Formula; Case; Theory; d(F–Al) for the bond to the surface before the kick [angstrom]; q_Bader of the kicked F (before the kick) [e]; Mean Bader charge on the bonded Al neighbors before the kick [e]
pristine Al(111) after an uptake of 1.2 F atoms nm⁻²; recoil ejection of F from the surface, topmost F, bonded to 1 surface Al atom, initial velocity along the outward normal, 0.83 nm² supercell, T = 0 K; r2SCAN meta-GGA; 1.69; -0.89; 1.01